| Compound | Case | Theory | Remark | Result |
|---|---|---|---|---|
| formation of OsO2(CH3O)(OH) from OsO4 and CH4 via gas-phase addition | - | PW6B95-D3(BJ)//ωB97X-D3(BJ) | not checked against measurements | enthalpy of reaction at 298 K -40.1 kJ/mol |
| gas-phase reaction ZrCl3(NHiPr) → ZrCl3(NH2) + propene | - | r2SCAN-D4//PBE0-D3(BJ) | not checked against measurements | reaction enthalpy at 298 K 80.9 kJ/mol |
| gas-phase formation of WO2(SiH3)Cl and HCl from WO2Cl2 and SiH4 by silylation | - | CCSD(T)//ωB97X-D3(BJ) | not checked against measurements | enthalpy of reaction at 298 K 112.9 kJ/mol |
| the gas-phase reaction HfH4 + NH3 → HfH3(NH2) + H2 | - | PBE0-D3(BJ) | not checked against measurements | reaction enthalpy at 298 K -131.7 kJ/mol; reaction entropy ΔSr (298 K, 1 bar) 6 J/(mol K) |
| vapor-phase conversion of TaCl5 and SiH(CH3)3 into TaHCl4 and SiCl(CH3)3 by exchange of ligands | - | r2SCAN-D4//ωB97X-D3(BJ) | not checked against measurements | enthalpy of reaction at 298 K 11.9 kJ/mol |
| vapor-phase conversion of MoO2Br2 and SiCl4 into MoO2BrCl and SiBrCl3 by exchange of ligands | - | CCSD(T)//ωB97X-D3(BJ) | not checked against measurements | enthalpy of reaction at 298 K 13.8 kJ/mol |
| gas-phase reaction cyclo[C(CH(CH3)2)CH2CH2C(CH3)CHCH] → cyclo[C(CH(CH3)2)CHCH2C(CH3)CHCH] + H | - | optB88-vdW//PBE0-D3(BJ) | not checked against measurements | reaction enthalpy at 298 K 301.7 kJ/mol |
| gas-phase reaction C2H2 → CHC + H | - | r2SCAN+rVV10//PBE0-D3(BJ) | - | reaction enthalpy at 298 K 544.0 kJ/mol |
| gas-phase reaction SiI3OC(CH3)(CHC(CH3)(O)) → CH3CCC(CH3)O + SiI3OH | - | optB88-vdW//PBE0-D3(BJ) | not checked against measurements | reaction enthalpy at 298 K 156.3 kJ/mol |
| gas-phase reaction Ti(OiPr)4 + H2O → Ti(OH)(OiPr)3 + iPrOH | - | PBE0-D3(BJ) | not checked against measurements | reaction enthalpy at 298 K 16.8 kJ/mol; reaction entropy ΔSr (298 K, 1 bar) 41 J/(mol K) |
| gas-phase formation of SiHI2OCHO and H2 from SiH2I2 and HCOOH by protonolysis | - | PBE0-D3(BJ)//ωB97X-D3(BJ) | - | enthalpy of reaction at 298 K -61.4 kJ/mol |
| gas-phase reaction N2O → N2 + O | - | rev-vdW-DF2//PBE0-D3(BJ) | not checked against measurements | reaction enthalpy at 298 K 258.8 kJ/mol |
| gas-phase reaction Ru(MeCp)(dmpd) + NH3 → Ru(MeCp)(NH2) + Hdmpd | dmpd: 2,4-dimethylpentadienyl | ωB97M-V//PBE0-D3(BJ) | not checked against measurements | reaction enthalpy at 298 K 211.1 kJ/mol; Gibbs energy change on reaction at 298 K and 1 bar 190 kJ/mol; Gibbs energy change on reaction at 500 K and 1 bar 176 kJ/mol; Gibbs energy change on reaction at 700 K and 1 bar 163 kJ/mol |
| the gas-phase reaction Ag(hfac) + H2O → Ag(OH) + Hhfac | hfac: hexafluoroacetylacetonato | ωB97M-V//PBE0-D3(BJ) | not checked against measurements | reaction enthalpy at 298 K 129.0 kJ/mol; Gibbs energy change on reaction at 298 K and 1 bar 122 kJ/mol; Gibbs energy change on reaction at 500 K and 1 bar 117 kJ/mol; Gibbs energy change on reaction at 700 K and 1 bar 111 kJ/mol |
| gas-phase abstraction Ni(tmeda)Cl2 + H → Ni(CH3N(CH2)CH2CH2N(CH3)CH3)Cl2 + H2 | tmeda: tetramethylethylenediamine | ωB97M-V//ωB97X-D3(BJ) | this method missed its lab check on transition metals' reaction enthalpies; spin-contaminated | enthalpy of reaction at 298 K -75.9 kJ/mol; Gibbs free energy of the products relative to the reactants at 100 °C and 1 bar -82.0 kJ/mol; Gibbs free energy of the products relative to the reactants at 200 °C and 1 bar -83.7 kJ/mol; Gibbs free energy of the products relative to the reactants at 300 °C and 1 bar -85.4 kJ/mol; Gibbs free energy of the products relative to the reactants at 400 °C and 1 bar -87.1 kJ/mol |
| gas-phase reaction Al(C2H5)2(CH3O) → AlH(C2H5)2 + HCHO | - | ωB97M-V//PBE0-D3(BJ) | not checked against measurements | reaction enthalpy at 298 K 225.0 kJ/mol |
| the gas-phase reaction Ir(MeCp)(chd) + NH3 → Ir(NH2)(chd) + MeCpH | chd: 1,3-cyclohexadiene | r2SCAN-D4//PBE0-D3(BJ) | not checked against measurements | reaction enthalpy at 298 K 174.2 kJ/mol |
| the gas-phase reaction SiCl3(CH2CH2CH3) + Si(NH2)(OSiH3)3 → Si(OSiH3)3(NHSiCl2(CH2CH2CH3)) + HCl | second reactant: a molecular model of an amino group on oxide; surface modeled: silicon oxynitride | ωB97M-V//ωB97X-D3(BJ) | not checked against measurements | enthalpy of reaction at 298 K 3.0 kJ/mol; Gibbs free energy of the products relative to the reactants at 100 °C and 1 bar 27.1 kJ/mol; Gibbs free energy of the products relative to the reactants at 200 °C and 1 bar 34.1 kJ/mol; Gibbs free energy of the products relative to the reactants at 300 °C and 1 bar 41.0 kJ/mol; Gibbs free energy of the products relative to the reactants at 400 °C and 1 bar 47.9 kJ/mol |
| gas-phase reaction CH3CH2OH + SiH(NH2)3 → H2 + Si(NH2)3(OCH2CH3) | second reactant: a molecular model of a hydride on nitride; surface modeled: silicon nitride | r2SCAN-D4//ωB97X-D3(BJ) | not checked against measurements | enthalpy of reaction at 298 K -116.7 kJ/mol |
| gas-phase reaction SiH2I2 → SiI2 + H2 | - | r2SCAN+rVV10//PBE0-D3(BJ) | not checked against measurements | reaction enthalpy at 298 K 141.2 kJ/mol |
| gas-phase reaction Ta(CH3)3Cl2 → Ta(CH3)Cl2 + C2H6 | - | r2SCAN-D4//PBE0-D3(BJ) | not checked against measurements; a ground state's spin is unsure | reaction enthalpy at 298 K 173.8 kJ/mol |
| vapor-phase conversion of TiF4 and SiH2Cl2 into TiClF3 and SiH2ClF by exchange of ligands | - | r2SCAN-D4//ωB97X-D3(BJ) | not checked against measurements | enthalpy of reaction at 298 K -18.0 kJ/mol |
| oxidative addition reaction [Rh(acac)] + CH3OH → [RhH(CH3O)(acac)] in the gas phase | acac: acetylacetonate | ωB97M-V//ωB97X-D3(BJ) | this method missed its lab check on transition metals' reaction enthalpies; a ground state's spin is unsure | enthalpy of reaction at 298 K -89.6 kJ/mol; Gibbs free energy of the products relative to the reactants at 100 °C and 1 bar -18.5 kJ/mol; Gibbs free energy of the products relative to the reactants at 200 °C and 1 bar 0.6 kJ/mol; Gibbs free energy of the products relative to the reactants at 300 °C and 1 bar 19.4 kJ/mol; Gibbs free energy of the products relative to the reactants at 400 °C and 1 bar 38.1 kJ/mol |
| gas-phase reaction La(hfac)3 + H2O → La(OH)(hfac)2 + Hhfac | hfac: hexafluoroacetylacetonato | ωB97M(2)//PBE0-D3(BJ) | not checked against measurements | reaction enthalpy at 298 K 98.3 kJ/mol |